Computed values

Zr3O3N2 (Cmcm), interstitial Cl
functional: r2SCAN, against HSE06's band edges
EC − ED: 3.25 eV
ionisation energy of the defect's deepest level with respect to the closer band edge: 0.83 eV
acceptor transition level relative to the valence band maximum: 0.83 eV